With r2SCAN, we obtain for monoclinic HgSc2Se2Te2 in C2 ((001) in-plane biaxial strain of -1.5%) a lattice constant a of 8.548 Å, a b of 12.03 Å, a unit cell dimension c of 6.109 Å, a density of 5.035 g/cm3, a mean nearest-neighbor separation of 2.653 Å and a minimum distance from Te to its nearest neighbors of 2.789 Å. Calculations on tetragonal aluminum gallium germanide AlGa2Ge in P4/mmm with r2SCAN yield a formation energy of 0.22 eV/atom. Calculations on tetragonal La-Cu-Al compound La2CuAl7 in P4mm with r²SCAN+rVV10 (remark: doubtful: the average over energy may be far from the value at the Fermi level itself, and can even change the other way) yield an average DOS within approximately ±0.2 eV of the Fermi level of 0.358 states/eV per atom. Calculations on tetragonal Hf-Zr compound HfZr2 in I4/mmm with LDA yield an average DOS within approximately ±0.2 eV of the Fermi level of 1.533 states/eV per atom and a Fermi velocity averaged over the Fermi surface of 3.781 10⁵ m/s.